Q: What does HSE06 give for the AuCoS2 (11-20) surface in P63/mmc (film thickness 5.0 Å)?
A: The electron affinity (EA) is 5.33 eV.

Q: What does mBEEF give for the ordered AlP0.6As0.4 (010) surface in Cm (film thickness 5.9 Å)?
A: The electron affinity (EA) is 5.17 eV.

Q: What does v2-sregTM give for the BeSnSb2 (110) surface in I-42d (film thickness 19.2 Å)?
A: The electron affinity (EA) is 4.56 eV.

Q: What does r2SCAN give for the CaNb2O6 (010) surface in C2/m (film thickness 7.6 Å)?
A: The electron affinity (EA) is 2.77 eV.

Task: estimate the HSE06 result for a substitutional fluorine impurity at the chlorine site (F_Cl) in a sheet of CdClI (1-in-12 replacement) (remark: doubtful).
Answer: electron affinity (EA) 3.24 eV

Task: estimate the vdW-DF3-opt2 result for a sheet of LiCN4H2O.
Answer: electron affinity (EA) 1.66 eV

Q: What does r2SCAN give for an ultrathin sheet of W3S4Te2 in Cm (1-layer-thick film) (remark: doubtful)?
A: The electron affinity (EA) is 3.16 eV.

Task: estimate the PBEsol result for the (100) facet of ferruccite (NaBF4) in Cmcm (film thickness 6.8 Å).
Answer: electron affinity (EA) 1.53 eV

Task: estimate the PBEsol result for an ultrathin sheet of PtSe2Br2.
Answer: electron affinity (EA) 4.98 eV

Task: estimate the r2SCAN+D3(BJ) result for the Ag2GeS2Se (100) surface in Cmc21 (film thickness 11.8 Å).
Answer: electron affinity (EA) 4.28 eV

Task: estimate the PBEsol result for the (010) surface of Sr2ZnNBi in P21/m (6.3 Å film) (remark: doubtful).
Answer: electron affinity (EA) 3.02 eV

Q: What does HSE06 give for the (10-10) surface of Li2TlAsI6 in R-3 (8.3 Å film)?
A: The electron affinity (EA) is 4.43 eV.

Q: What does r2SCAN+rVV10 give for the orthorhombic LuFeO3 (100) surface (film thickness 11.0 Å)?
A: The electron affinity (EA) is 4.48 eV.

Q: What does HLE16 give for the (010) surface of BaAgBiTe3 in P21/m (4.5 Å film)?
A: The electron affinity (EA) is 3.97 eV.

Q: What does HISS give for the (110) surface of Pb2SeTe in I41/amd (8.9 Å film)?
A: The electron affinity (EA) is 3.60 eV.

Q: What does HSE06 give for the Zn6S5Se (100) surface in C2 (film thickness 11.5 Å)?
A: The electron affinity (EA) is 3.32 eV.

Q: What does HSE06 give for the CaV2O6 (110) surface in C2/c (film thickness 14.0 Å)?
A: The electron affinity (EA) is 3.27 eV.

Task: estimate the HSE12 result for the (11-20) surface of La2ZnVO6 in R-3 (11.1 Å film) (remark: doubtful: this k-mesh is coarse for a metal).
Answer: electron affinity (EA) 3.01 eV

Task: estimate the r2SCAN+D3(BJ) result for an ultrathin sheet of ordered GaTe0.5S0.5 in C2/m (1-layer-thick film).
Answer: electron affinity (EA) 4.01 eV

Task: estimate the MS0 result for the (11-20) surface of GaBNP in P3m1 (9.5 Å film).
Answer: electron affinity (EA) 3.72 eV

Task: estimate the HSEsol result for a sheet of Li2HfBr6 in P-31m (2 layers).
Answer: electron affinity (EA) 3.66 eV

Q: What does WC give for the (110) surface of PbSnO3 in C2/m (12.7 Å film)?
A: The electron affinity (EA) is 3.26 eV.

Task: estimate the LDA result for the Ag2TlAsS4 (001) surface in I222 (film thickness 12.1 Å).
Answer: electron affinity (EA) 4.67 eV

Q: What does PBEsol+D3(BJ) give for an ultrathin sheet of Sb4S2SeTe3 in Cm (2-layer) (remark: doubtful)?
A: The electron affinity (EA) is 5.81 eV.

Q: What does HSE12s give for the (100) surface of BeHgS2 in Pna21 (12.8 Å film)?
A: The electron affinity (EA) is 3.89 eV.

Q: What does r2SCAN give for the (010) surface of Fr4RbBr5 in Immm (3.6 Å film)?
A: The electron affinity (EA) is 1.09 eV.

Q: What does r2SCAN give for a (100) slab of Ba2OHI (film thickness ~12 Å, plane indexed on the ordered lattice, Ca replacing the outermost Ba atoms)?
A: The electron affinity (EA) is 1.63 eV.

Task: estimate the HSE12s result for a sheet of SiAsS.
Answer: electron affinity (EA) 3.62 eV

Q: What does LDA give for a sheet of SiSe in Cmc21 (2 layers)?
A: The electron affinity (EA) is 4.11 eV.

Task: estimate the HSE12s result for the (100) surface of K2CdSnS4 in I-42m (15.4 Å film).
Answer: electron affinity (EA) 3.41 eV

Q: What does HISS give for a (100) slab of Li5CuO4 (film thickness ~10 Å, plane indexed on the ordered lattice, Na replacing the outermost Li atoms)?
A: The electron affinity (EA) is 0.66 eV.

Task: estimate the r2SCAN result for the (11-20) surface of YZnAsO in R-3m (5.9 Å film).
Answer: electron affinity (EA) 2.94 eV